Crystal; Case; Functional; Remark; Result
a-SiO₂, surface OH number density = 4.1 per nm²; etch step (*O)3Si(OH) + FNO(g) → (*O)3SiF + OH(NO)(g) (FNO replacing OH), 1.45 nm² cell, Si site starting with 1.59, 1.61, 1.64 and 1.65 Å bonds to O; transition-state theory on RPBE//r²SCAN+rVV10; "r2SCAN+rVV10 missed its lab check on barriers; a lower path may exist; one patch of a glass that a learned potential made; one site of one small amorphous model; the saddle may be that of another motion; the surface is metastable, as it has a lower form"; "log10 r (r in s⁻¹ per free site) from the gas phase at 1 Torr, 25 °C -14.8; log10 r (r in s⁻¹ per free site) from the gas phase at 1 Torr, 250 °C -8.3; log10 r (r in s⁻¹ per free site) from the gas phase at 1 Torr, 600 °C -4.6; log10 of the surface reaction rate constant in s⁻¹ at 25 °C, from the adsorbed state -5.1"
Si(111), with one H on each top Si atom; etch step (*Si)GeBr3 + HCl(g) → *SiH + GeBr3Cl(g) (HCl breaking the last Ge-Si back bond), 1.15 nm² cell; transition-state theory on r²SCAN+rVV10; this method missed its lab check on barriers; "log₁₀ of the barrier-crossing rate (s⁻¹ per free site) from the gas phase at 25 °C and 1 Torr -33.9; log₁₀ of the barrier-crossing rate (s⁻¹ per free site) from the gas phase at 250 °C and 1 Torr -18.2; log₁₀ of the barrier-crossing rate (s⁻¹ per free site) from the gas phase at 600 °C and 1 Torr -9.6; log10 k (k in s⁻¹, reaction from the adsorbed state, 25 °C) -28.6; log10 k (k in s⁻¹, reaction from the adsorbed state, 250 °C) -11.4"
β-Si3N4(0001) with 6.0 NH2 and 6.0 NH per nm²; etch step (*N)2(*NH)Si(NH2) + H2O(g) → (*N)2(*NH)Si(OH) + NH3(g) (H2O replacing NH2), 1.50 nm² cell; transition-state theory on RPBE//r²SCAN+rVV10; r2SCAN+rVV10 missed its lab check on barriers; "log10 r (r in s⁻¹ per free site) from the gas phase at 1 Torr, 25 °C -27.2; log10 r (r in s⁻¹ per free site) from the gas phase at 1 Torr, 250 °C -14.8; log10 r (r in s⁻¹ per free site) from the gas phase at 1 Torr, 600 °C -8.2"
4H-SiC(0001), with one H on each top Si atom; "reaction Si-H* + Si2Cl6 → Si-Si(SiCl3)Cl2* + HCl (ligand exchange on a hydrogen-ended surface; SiCl3 = trichlorosilyl), 0.98 nm² supercell"; transition-state theory on RPBE//r²SCAN+rVV10; "not checked against measurements; on the hexagonally stacked one of this polytype's two terraces"; "log10 of the barrier-crossing rate in s⁻¹ per vacant site from the gas phase at 100 °C and 1 Torr -57.3; log10 of the barrier-crossing rate in s⁻¹ per vacant site from the gas phase at 200 °C and 1 Torr -45.0; log10 of the barrier-crossing rate in s⁻¹ per vacant site from the gas phase at 300 °C and 1 Torr -37.0; log10 of the barrier-crossing rate in s⁻¹ per vacant site from the gas phase at 400 °C and 1 Torr -31.3"
hydrogen-covered Si(001) with a (2×1) reconstruction; reaction GeCl2(g) + H* → GeHCl2* (insertion in a surface bond) at a surface Ge atom next to Ge, 2.36 nm² supercell; transition-state theory on HSE06-D3(BJ)//r²SCAN+rVV10 with a CCSD(T) cluster correction; not checked against measurements; "log10 of the barrier-crossing rate in s⁻¹ per vacant site from the gas phase at 400 °C and 1 Torr -3.8; log10 of the barrier-crossing rate in s⁻¹ per vacant site from the gas phase at 600 °C and 1 Torr -2.6; log10 of the barrier-crossing rate in s⁻¹ per vacant site from the gas phase at 800 °C and 1 Torr -1.8; log10 of the barrier-crossing rate in s⁻¹ per vacant site from the gas phase at 1000 °C and 1 Torr -1.2; base-10 logarithm of the forward reaction rate constant (s⁻¹) from the adsorbed complex at 400 °C 3.5; base-10 logarithm of the forward reaction rate constant (s⁻¹) from the adsorbed complex at 600 °C 5.6"
bare (001) face of GaAs with the β-type centered (4×4) reconstruction; reaction Si2H6(g) → SiH3* + SiH3* (dissociative adsorption) at the two atoms of one dimer (bare As and bare As), dimer in the middle position of its block, in-plane cell area 1.28 nm²; transition-state theory on RPBE//r²SCAN+rVV10; r2SCAN+rVV10 missed its lab check on barriers; "log10 r (r in s⁻¹ per free site), from the gas phase at 1 Torr and 400 °C -13.5; log10 r (r in s⁻¹ per free site), from the gas phase at 1 Torr and 550 °C -10.6; log10 r (r in s⁻¹ per free site), from the gas phase at 1 Torr and 700 °C -8.6"
(100) germanium with a 2×1 dimer reconstruction and every dimer atom singly H-terminated; etch step (*Ge)2(*GeH)GeH + HBr(g) → (*Ge)2(*GeH)GeBr + H2(g) (HBr replacing H), 1.28 nm² surface cell; transition-state theory on r²SCAN+rVV10; "this method missed its lab check on barriers; a lower path may exist"; "log₁₀ of the barrier-crossing rate (s⁻¹ per free site) from the gas phase at 25 °C and 1 Torr -11.5; log₁₀ of the barrier-crossing rate (s⁻¹ per free site) from the gas phase at 250 °C and 1 Torr -5.1; log₁₀ of the barrier-crossing rate (s⁻¹ per free site) from the gas phase at 600 °C and 1 Torr -1.5; log10 k (k in s⁻¹, reaction from the adsorbed state, 25 °C) -5.1; log10 k (k in s⁻¹, reaction from the adsorbed state, 250 °C) 2.6"
otherwise H-passivated GaN(0001) slab in which one In replaces the nearest like top-layer atom not bonded to the reactive site; "reaction NH3(g) + CH3* → NH2* + CH4(g) (exchange with a surface group; the molecule's H atom bonds to the surface group's C atom, and the rest of the molecule stays on the surface) at a surface Ga atom, 75% H coverage of the top-layer atoms, H bonded to a neighbouring Ga, lateral cell area 1.05 nm²"; transition-state theory on RPBE//r²SCAN+rVV10; not checked against measurements; "log10 r (r in s⁻¹ per free site), from the gas phase at 1 Torr and 700 °C -0.2; log10 r (r in s⁻¹ per free site), from the gas phase at 1 Torr and 900 °C 0.2; log10 r (r in s⁻¹ per free site), from the gas phase at 1 Torr and 1100 °C 0.5; log10 of the surface reaction rate constant in s⁻¹, starting from the adsorbed state, at 700 °C 5.8; log10 of the surface reaction rate constant in s⁻¹, starting from the adsorbed state, at 900 °C 7.0; log10 of the surface reaction rate constant in s⁻¹, starting from the adsorbed state, at 1100 °C 7.8"